{"formula": "Ga13Si2Al5B5As25", "sg": "P1", "case": "close pair", "xc": "PBEsol", "shortest Si···Si pair distance d_min [Å]": 3.844}